First-principles data

Mg4PdAu2 (R-3m, no. 166) / PET-OMAD-S (machine-learned potential) / C44 31.93 GPa / VRH Poisson's ratio 0.309 / longitudinal wave speed cL in a polycrystal 3.859 km s⁻¹ / vt (polycrystal) 2.027 km s⁻¹ / elastic-constant Debye temperature TD 255.8 K
Co3AgCu3 (R3m), (11-20) surface, 6.4 Å film / DFT (r2SCAN) (remark: doubtful) / near-EF spin polarization -41.24 %
W2Ir3Co3 (P-6m2), Rh substituting for Ir, 11.1% Rh / HISS / near-Fermi-level density of states (DOS, window half-width ≈ 0.4 eV) 0.261 states/eV per atom / near-EF spin polarization 3.46 % / net spin magnetic moment per cell 15.51 μ_B / largest single-site spin moment (m_max) 2.058 μ_B
CaMgSi2P4 (100) (I-4, no. 82), film thickness 12.6 Å / DFT (r2SCAN) / calculated energy band gap 1.11 eV
BaAg2Ge2 (100) (I4/mmm, no. 139), film thickness 4.6 Å / optPBE-vdW / near-Fermi-level density of states (DOS, window half-width ≈ 0.2 eV) 0.674 states/eV per atom
Ta2RuCo5 (Cmmm, no. 65), Pd dopant on a Ru site, 1 out of 4 / r2SCAN+rVV10 / near-Fermi-level density of states (DOS, window half-width ≈ 0.4 eV) 0.872 states/eV per atom
CaLa2ZrO6 (10-10) (R-3, no. 148), film thickness 5.2 Å / HISS+SOC / calculated energy band gap 4.64 eV
SrAu3Sn2 (P-1, no. 2), neutral Au monovacancy (12-fold site), 24-site supercell / DFT (r2SCAN) / mean outward NN displacement Δr around the defect -0.054 angstrom / maximum host-atom displacement 0.243 angstrom
PtTe5 (100) (Cmmm, no. 65), film thickness 8.2 Å / hybrid DFT (HSE06) (remark: doubtful) / near-Fermi-level density of states (DOS, window half-width ≈ 0.2 eV) 0.509 states/eV per atom
roquesite (CuInS2), I dopant on a S site, 1 out of 16 / r2SCAN+SOC / substitution energy E_sub 1.84 eV
Al3NPAs (P1, no. 1), C dopant on a P site (site 2 of 2), 1 out of 8 / r2SCAN+SOC (remark: doubtful: it includes the strain energy of another functional's geometry) / substitution energy E_sub 1.35 eV
Sc4RhAu2Ag (10-10) (R-3m, no. 166), film thickness 6.8 Å / DFT (r2SCAN) / work function Φ 3.43 eV
In2AlAs3 (C2, no. 5) / PET-OMat-S+D3(BJ) (machine-learned potential) / volume 26.4 Å³/atom
La2GeS5 (Pbam, no. 55), neutral S self-interstitial, 32-atom supercell, elemental reference states / DFT (PBEsol) / energy of formation 1.22 eV
Hf3Zr3CN5 (P3m1, no. 156), neutral N monovacancy (site 5 of 5), 36-site supercell / hybrid DFT (HSE06) / near-Fermi-level density of states (DOS, window half-width ≈ 0.4 eV) 0.221 states/eV per atom
HfTa2MoC3 (R3m, no. 160), Pb dopant on a Ta site (site 1 of 2), 1 out of 8 / DFT (r2SCAN) / unit-cell edge length a 3.120 angstrom / c-axis length 31.30 angstrom / average distance from the dopant site to its 3 nearest neighbors 2.547 angstrom / relative change in volume per atom 1.704 %
1T-TiS2, Cr dopant on a Ti site, 1 out of 9 / PET-OMat-S (machine-learned potential) (remark: doubtful: it includes the strain energy of another functional's geometry) / substitution energy E_sub 2.24 eV
RhIn2 (10-10) (P-62m, no. 189), film thickness 19.2 Å / DFT (PBEsol) / work function Φ 4.36 eV
Ga5AlN3Sb3 (010) (Cm, no. 8), film thickness 5.6 Å / hybrid DFT (HSE06) / calculated energy band gap 1.35 eV
MgSO4 (100) (I-4, no. 82), film thickness 5.2 Å / r2SCAN+D3(BJ) / EA 2.21 eV
Rb2AgRhCl6, film with its surfaces parallel to the (10-10) planes, ~12 Å thick, indexed on the ordered crystal's axes, outermost Rb replaced by K / DFT (PBEsol) / mean nearest-neighbour distance 2.544 angstrom / height difference Δz between the highest and lowest atoms 9.753 angstrom / dNN between a substituted site and the rest of the film 3.101 angstrom
ScHI2 (Cmcm, no. 63) / r2SCAN+D3(BJ) / volume 23.8 Å³/atom
MgIn2P2 (10-10) (P63/mmc, no. 194), film thickness 13.6 Å / DFT (r2SCAN) / work function Φ 5.06 eV
Ba2Sr3In5Sn (P-6m2) / DFT (PBEsol) / near-Fermi-level density of states (DOS, window half-width ≈ 0.4 eV) 0.457 states/eV per atom
YAlO2S (P4mm, no. 99), neutral S monovacancy, 40-site supercell / hybrid DFT (HSE06) / calculated maximum bandgap in the neighbourhood of the Fermi energy 2.539 eV / calculated gap between the highest occupied and lowest unoccupied levels 2.539 eV
Sc6Ru5Ge (Immm, no. 71) / DFT (r2SCAN) / formation energy per atom -0.68 eV per atom
Sr2Ir4InGe3 (P-4m2, no. 115), neutral Ir monovacancy (site 1 of 3), 30-atom supercell, elemental reference states / BEEF-vdW (remark: doubtful: it includes the strain energy of another functional's geometry) / energy of formation 1.14 eV
Ba2Ta5Nb3O12 (Fmmm, no. 69) / vdW-DF-C09 / near-Fermi-level density of states (DOS, window half-width ≈ 0.4 eV) 0.235 states/eV per atom
RuCoNi2 (10-10) (R-3m, no. 166), film thickness 5.9 Å / DFT (PBEsol) / near-Fermi-level density of states (DOS, window half-width ≈ 0.2 eV) 1.627 states/eV per atom / near-EF spin polarization -40.47 % / largest single-site spin moment (m_max) 1.886 μ_B
YZr2Ga9 (P4/mmm, no. 123), Ta dopant on a Zr site, 1 out of 4 / DFT (r2SCAN) / near-Fermi-level density of states (DOS, window half-width ≈ 0.4 eV) 0.371 states/eV per atom
V2Sn2S5Se3 (Pm, no. 6), As dopant on a Se site (site 2 of 3), 1 out of 6 / DFT (r2SCAN) / net spin magnetic moment per cell 4.76 μ_B / largest single-site spin moment (m_max) 1.410 μ_B
RbCaBrI2 (P21/m, no. 11) / DFT (PBEsol) / volume 40.8 Å³/atom